Simulation summary

amorphous In-Ga-Zn oxide (In:Ga:Zn = 1:3:6), Zn atom (bonded to 4 O; 3.87 Å from the defect) at an O vacancy holding two H (charge 0; as two H on metals; the missing O was bonded to 1 Ga and 3 Zn; nearest metals Ga at 1.9 Å, Zn at 2.0 Å, Zn at 2.0 Å, Zn at 2.3 Å and Ga at 3.4 Å); r2SCAN (remark: not checked against measurements; a learned potential made the glass; with the core hole its sign may differ); initial-state ΔBE(Zn 1s) vs. the Zn mean in the defect-free film: 0.47 eV; initial-state zinc 1s core-electron binding energy minus that of the same atom without the defect: -0.10 eV
Hf₀.₅Zr₀.₅O₂-on-SiO₂ dielectric stack on the (001) surface of silicon, Si atom (bonded to 3 Si at 2.35 to 2.42 Å; 0.0 Å from the defect's centre; 0.4 Å into the Si from the Si/SiO2 interface at the channel's lower face) at a Si dangling bond (backed by three Si) (charge -1; 0.4 Å into the Si from the Si/SiO2 interface at the channel's lower face) in a stack; HSE06 ΔSCF (remark: atoms' shifts narrowly missed their lab check; one small model of the interface; the frozen core made Si's shifts 12% too large in test molecules); ΔEB(Si 2p) referenced to the mean EB inside the Si without the defect: -1.41 eV
a-InGaZnO₄ obtained at a quenching rate of 3 K ps⁻¹, Zn atom (bonded to 4 O; 3.31 Å from the defect) at an O vacancy (charge +2; the missing O was bonded to 2 Ga and 1 Zn; nearest metals Ga at 1.9 Å, Zn at 1.9 Å, Ga at 2.0 Å, Zn at 3.2 Å and Zn at 3.3 Å); LAK on r2SCAN geometries (remark: such values missed their lab check; a learned potential made the glass); C_Q(⁶⁷Zn): 31.3 MHz
amorphous multicomponent oxide with In, Ga and Zn cations in a mole ratio of 1:1:4, Zn atom (bonded to 4 O; 3.43 Å from the defect) at an O vacancy (charge 0; the missing O was bonded to 1 Ga and 2 Zn; nearest metals Ga at 1.5 Å, Zn at 1.7 Å, Zn at 1.7 Å, Zn at 3.4 Å and Zn at 3.4 Å); LAK on r2SCAN geometries (remark: such values missed their lab check; a learned potential made the glass); C_Q(⁶⁷Zn): 23.5 MHz
bare Ru(0001), tricarbonyl(trimethylenemethane)ruthenium adsorbed on a full inhibitor layer of thiophene (bound by thiophene → C4H4S*; 2.5 per nm²), less one molecule per cell,, 1.57 nm² cell; optB88-vdW//r2SCAN+rVV10 (remark: not checked against measurements; it binds more strongly between the inhibitors); E_ads of the molecule (negative = bound): -0.85 eV
amorphous multicomponent oxide with In, Ga and Zn cations in a mole ratio of 5:1:6, O atom (bonded to 4 Zn; 2.90 Å from the defect) at an O vacancy holding one H (charge -1; as H on metal; the missing O was bonded to 2 In and 2 Zn; nearest metals Zn at 1.8 Å, In at 2.0 Å, Zn at 2.3 Å, In at 2.7 Å and In at 3.7 Å); LAK on r2SCAN geometries (remark: such values missed their lab check; a learned potential made the glass; it may ionize in a larger cell; metals trap two of the electrons, and in HSE06 such forms are almost never as stable as charge +1; the sign means little, as η is near 1); C_Q (e²qQ/h) of ¹⁷O: 2.30 MHz
bare Mo(110) surface, N atom (bonded to C and N, and to Mo of the surface) of intact adsorbed 1,2,4-triazole, coverage 0.89 per nm²; r2SCAN ΔSCF on r2SCAN+rVV10 geometries (remark: its lab check passed, but had no case like this); N 1s binding energy (referenced to the Fermi level, calibrated to one measured line): 398.71 eV
gaseous NbCl4(NCO); PBE0-D3(BJ); shortest centre–ligand Nb–Cl bond length: 2.268 Å; longest center-to-ligand Nb-Cl distance: 2.317 Å; r(Nb-N) between the central atom and the ligand: 1.974 Å; IAO atomic charge at the Nb centre: 1.36 e; Q_Bader of the central Nb: 2.50 e
intermediate in the gas-phase ligand-exchange reaction WCl₆ + AlI₃ → WCl₅I + AlClI₂, singlet, with both the old and the new bonds, off the path; ωB97X-D3(BJ); length of the W–Cl bond that is cleaved in the reaction: 2.69 Å; Mayer bond order for the tungsten–chlorine bond that undergoes cleavage in the reaction: 0.50; length of the Al–I bond that is cleaved in the reaction: 2.57 Å; Mayer bond order for the aluminum–iodine bond that undergoes cleavage in the reaction: 0.75; W–I distance (bond formed in the reaction): 2.89 Å; Mayer bond order of the W–I bond formed in the reaction: 0.72
amorphous InZnO_x (In/Zn = 1/1), Zn atom (bonded to 4 O at 1.90 to 2.04 Å), defect-free, quenched sample 1; HSE06 on r2SCAN geometries (remark: such values missed their lab check; a learned potential made the glass); C_Q(⁶⁷Zn): -26.6 MHz
cubic BAs, V_As, charge +1; HSE06 (remark: from a small supercell, whose images affect the defect strongly; a lower structure may have been missed; this charge state may not be the stable one); vacancy–B distance (4 nearest B atoms): 2.21 Å
Ga₂O₃ with an amorphous structure, Ga atom (with a share of the trapped electrons; neighbours O at 1.90 and 1.95 Å; H at 1.68 Å; nearest metal Ga at 2.47 Å; 1.2 Å from the defect) at an O vacancy holding one H (charge -1; as H on metal; the missing O was bonded to 4 Ga; nearest metals Ga at 1.2 Å, Ga at 1.5 Å, Ga at 3.2 Å, Ga at 3.4 Å and Ga at 3.4 Å); LAK on r2SCAN geometries (remark: such values missed their lab check; a learned potential made the glass; metals trap two of the electrons, and in HSE06 such forms are almost never as stable as charge +1); C_Q(⁷¹Ga): -26.7 MHz; quadrupolar asymmetry: 0.77
bare Mo(110) versus amorphous TiO2 with 4.1 OH per nm², initial uptake of MoO2Cl2 after the inhibitor 3-hexyne (100 Pa; a layer with a one-molecule gap in each cell wherever it stays), precursor at 10 Pa; transition-state theory on optB88-vdW//r2SCAN+rVV10 (no better than guessing on published processes) (remark: r2SCAN+rVV10 missed its lab check on sticking probabilities; first steps on ideal surfaces, not a film's selectivity; one patch of a glass that a learned potential made; this approach missed its lab check on selectivity; uptake on Mo(110) may be too high; uptake on TiO2 is rough); log10 of the Mo(110)/TiO₂ uptake rate ratio at 250 °C: 0.0; log10 of the Mo(110)/TiO₂ uptake rate ratio at 400 °C: 0.0; log10 of the Mo(110)/TiO₂ uptake rate ratio at 550 °C: 0.3
bare, unpassivated (110) NiAl, O atom (bonded to H and O, and to Al of the surface) of intact adsorbed H2O2, coverage 1.08 per nm²; r2SCAN+rVV10 (remark: at best metastable, as a reacted form is lower); O-H bond distance: 0.98 Å; bond length d(O-O): 1.48 Å; interatomic distance of the O-Al bond (adsorbate to substrate): 2.02 Å; height along the surface normal, measured from the adsorbate-free slab's topmost heavy atom: 2.1 Å
an isolated pair of neutral B and Cs atoms, lowest electronic state found, relative to the separate atoms; scalar-relativistic PBE0 (remark: not checked against measurements); interaction energy at a separation of 2 Å: 0.519 eV; interaction energy at a separation of 2.2 Å: -0.434 eV; interaction energy at a separation of 2.4 Å: -0.911 eV
gas-phase electron-impact dissociative ionization RuHCl₂ + e⁻ → H⁺ + RuCl₂ + 2e⁻; ωB97M-V//ωB97X-D3(BJ) (remark: not checked against measurements); thermochemical threshold at 0 K: 15.70 eV
B-Nb₂O₅ (C2/c), fluorine incorporated on the oxygen sublattice (F_O), on the 8f site with 2 Nb neighbours at a mean 1.94 Å, with the pure elements as reservoirs; HSE06 (remark: not checked against measurements); formation energy with the Fermi level at midgap: -1.95 eV; stable charge state q at midgap EF: 1 e; energy of formation for net charge +1 with the electron chemical potential at the VBM: -4.03 eV; energy of formation for net charge 0 with the electron chemical potential at the VBM: -0.23 eV
isolated Al⁰–S⁰ atom pair, lowest electronic state found, relative to the separate atoms; scalar-relativistic ωB97M-V (remark: not checked against measurements); interaction energy at a separation of 0.9 Å: 82.05 eV; interaction energy at a separation of 1 Å: 55.82 eV; interaction energy at a separation of 1.1 Å: 37.73 eV; interaction energy at a separation of 1.2 Å: 24.46 eV; interaction energy at a separation of 1.3 Å: 14.66 eV; interaction energy at a separation of 1.4 Å: 7.648 eV
Al₃Ti (I4/mmm), D022 structure; r2SCAN (remark: not checked against measurements); ballistic conductance per cross-sectional area of the bulk crystal for [001] transport at 300 K: 0.500 ×10¹⁵ S/m²
amorphous SiO₂ with 4.1 OH groups/nm², C atom (in a molecule with no bond to the surface; bonded to 3 H and O) of intact adsorbed SiMe3(OMe), coverage 0.69 per nm²; r2SCAN ΔSCF on r2SCAN+rVV10 geometries (remark: not checked against measurements; one small patch, and a learned potential made the glass; the surface is metastable, as it has a lower form); core-level C 1s binding-energy shift (relative to C bonded to 3 H and O in gaseous SiMe3(OMe)): -0.39 eV; initial-state part of the C 1s shift (relative to C bonded to 3 H and O in gaseous SiMe3(OMe)): 0.53 eV; final-state (screening) part of the C 1s shift (relative to C bonded to 3 H and O in gaseous SiMe3(OMe)): -0.92 eV
fluorinated α-Al2O3(0001), with 15.3 bridging F per nm², etch step *AlF3 + HF(g) → *AlF3-F + H (on 1 O) (HF splitting its H-F bond), 1.37 nm² cell; rev-vdW-DF2//r2SCAN+rVV10 (remark: not checked against measurements; a surface atom is also pulled from its site; the reacting atom has left the lattice); ΔE (separated reactants → product): 0.26 eV
the gas-phase reaction Al(CH3CH(CH2)CH3)2Cp → AlH(CH3CH(CH2)CH3)Cp + CH3C(CH2)CH3; optB88-vdW//PBE0-D3(BJ) (remark: the same calculation in ωB97M-V missed its lab check); ΔH_rxn at 298 K: 93.2 kJ mol⁻¹
N on O's site in amorphous In-Ga-Zn oxide (In:Ga:Zn = 3:1:2), at an O site originally bonded to In at 2.07 Å, In at 2.13 Å, In at 2.15 Å; r2SCAN (remark: a learned potential made the glass; not checked against measurements, and a related check on crystals missed; the RPA puts such levels lower in energy; one site in one model; includes a lasting rearrangement of the glass; in a larger cell the conduction band may take its electrons); transition level ε(+1/−1) measured down from the CBM: -0.10 eV
hexagonal GaN, hydrogen-arsenic pair (Hᵢ–As_N), charge +1, atom: N with 1 H at 1.03 Å and 3 Ga at 1.97 to 1.98 Å, 1.0 Å from the defect; HSE06 ΔSCF on r2SCAN geometries (remark: such values missed their lab check); N 1s core-electron binding energy shift (ΔCEBE) relative to the pristine lattice: 1.13 eV